At the HSE06 level, tetragonal Ga₂CuAsS₂ in I-4m2 (+2% strain along [100], no Poisson relaxation) shows a calculated minimum direct energy gap of 0.991 eV, a strain energy per atom of 3.619 meV atom⁻¹ and a uniaxial tensile stress (negative in compression) of 2.774 GPa.
According to PET-OMat-S (machine-learned potential), rhombohedral Cu₅S₂SeTe₂ in R3m has a mean atomic volume of 20.9 Å3/atom.